Computed values

SrAs2O6 (#162), molybdenum substitutional on arsenic (Mo_As) by r²SCAN with HSE06 band edges => 300 K emission peak width (FWHM) for capture of a VBM hole by the 0 charge state 0.67 eV
KTlO2 (R-3m), N on O's site by r²SCAN with HSE06 band edges => 300 K emission peak width (FWHM) for capture of a VBM hole by the -1 charge state 0.45 eV
M-type holmium orthotantalate, vacancy on the holmium sublattice (V_Ho) by r²SCAN with HSE06 band edges => emission bandwidth at 300 K for electron capture by a center of charge -2 0.71 eV
ordered Hf0.5Zr0.5O2 (#4), nitrogen substitutional on oxygen (N_O), 2a site at (0.43, 0.14, 0.37) by HSE06 (remark: further charges may be stable) => emission bandwidth at 300 K for electron capture by a center of charge 0 0.72 eV
LuY3O6 (C2), Mg on Y's site, site 4c at 0.0 0.28 0.25 by r²SCAN with HSE06 band edges => emission bandwidth at 300 K for electron capture by a center of charge 0 0.62 eV
AlScLa2O6 (#14), magnesium substitutional on scandium (Mg_Sc) by r²SCAN with HSE06 band edges => emission bandwidth at 300 K for electron capture by a center of charge 0 0.58 eV
K2UO4 (potassium monouranate) (#139), fluorine substitutional on oxygen (F_O), 4e (0, 0, 0.15) by r²SCAN with HSE06 band edges => 300 K emission peak width (FWHM) for capture of a VBM hole by the 0 charge state 0.69 eV
Y2SrF8 (#12), vacancy on the fluorine sublattice (V_F), 8j site at (0.19, 0.14, 0.57) by r²SCAN with HSE06 band edges (remark: further charges may be stable) => 300 K emission peak width (FWHM) for capture of a VBM hole by the 0 charge state 0.84 eV
cubic yttrium(III) oxide, silicon substitutional on oxygen (Si_O) by HSE06 => 300 K emission peak width (FWHM) for capture of a VBM hole by the +3 charge state 0.60 eV
ErMoO4Cl (C2/m), Mo on Er's site by r²SCAN with HSE06 band edges => emission bandwidth at 300 K for electron capture by a center of charge +1 0.54 eV
Sr2GaAlSe5 (Cmc21), Mg on Ga's site by r²SCAN+rVV10 with HSE06 band edges (remark: further charges may be stable) => emission bandwidth at 300 K for electron capture by a center of charge 0 0.46 eV
Cd3Te2Se (Cc), Te on Cd's site, site 4a at 0.0 0.24 0.52 by r²SCAN+rVV10 with HSE06 band edges => emission bandwidth at 300 K for electron capture by a center of charge +1 0.32 eV
dolomite calcium magnesium dicarbonate (#148), magnesium self-interstitial (Mg_i) by r²SCAN with HSE06 band edges (remark: further charges may be stable) => emission bandwidth at 300 K for electron capture by a center of charge +2 0.99 eV
Pt2TlSe3 (#164), fluorine substitutional on selenium (F_Se) by r²SCAN with HSE06 band edges => emission bandwidth at 300 K for electron capture by a center of charge +1 0.21 eV
cristobalite-type boron orthophosphate, nitrogen substitutional on oxygen (N_O) by r²SCAN with HSE06 band edges => emission bandwidth at 300 K for electron capture by a center of charge 0 0.95 eV
monoclinic double perovskite NbInSr2O6, titanium substitutional on niobium (Ti_Nb) by r²SCAN with HSE06 band edges (remark: further charges may be stable) => emission bandwidth at 300 K for electron capture by a center of charge 0 0.64 eV
Lu2Ge2O7 (lutetium digermanate) (#2), nitrogen substitutional on oxygen (N_O), 2i Wyckoff site with reduced coordinates (0.04, 0.9, 0.64) by r²SCAN with HSE06 band edges => emission bandwidth at 300 K for electron capture by a center of charge 0 0.74 eV
rhombohedral lithium metaniobate (#161), indium substitutional on lithium (In_Li) by r²SCAN with HSE06 band edges (remark: further charges may be stable) => 300 K emission peak width (FWHM) for capture of a VBM hole by the +1 charge state 0.54 eV
AlGa2N3 (#44), gadolinium substitutional on gallium (Gd_Ga) by r²SCAN with HSE06 band edges => emission bandwidth at 300 K for electron capture by a center of charge +1 0.48 eV
Mg3TeO6 (magnesium orthotellurate) (#146), oxygen self-interstitial (O_i) by r²SCAN with HSE06 band edges => emission bandwidth at 300 K for electron capture by a center of charge +1 0.73 eV
zinc-blende gallium monoarsenide (#216), tantalum substitutional on gallium (Ta_Ga) by r²SCAN with HSE06 band edges => emission bandwidth at 300 K for electron capture by a center of charge +1 0.19 eV
ordered Ga0.75Al0.25P (#121), phosphorus antisite on the gallium site (P_Ga), 2a site at (0, 0, 0) by r²SCAN with HSE06 band edges => emission bandwidth at 300 K for electron capture by a center of charge +2 0.32 eV
alpha-calcium pentafluoroaluminate, fluorine self-interstitial (F_i) by r²SCAN with HSE06 band edges => emission bandwidth at 300 K for electron capture by a center of charge 0 0.98 eV
ordered Mg0.75Hg0.25Se (#31), selenium self-interstitial (Se_i) by r²SCAN+rVV10 with HSE06 band edges (remark: further charges may be stable) => emission bandwidth at 300 K for electron capture by a center of charge +2 0.62 eV